Task: estimate the r2SCAN meta-GGA result for a Zn atom (bonded to 4 O; 3.88 Å from the defect) at an O vacancy (charge +2; the missing O was bonded to 2 In and 1 Ga; nearest metals In at 2.1 Å, In at 2.3 Å, Ga at 2.7 Å, Ga at 3.3 Å and Ga at 3.9 Å) in a-InGaZnO$_4$ at a low density of 4.75 g/cm³ (remark: not checked against measurements; a learned potential made the glass; without the cell's charged background, about 0.2 eV higher per unit of positive charge; with the core hole its sign may differ).
Answer: initial-state chemical shift of the Zn 1s binding energy from its mean in the defect-free film 0.39 eV and Zn 1s binding energy shift in the initial-state approximation, relative to the same atom without the defect -0.02 eV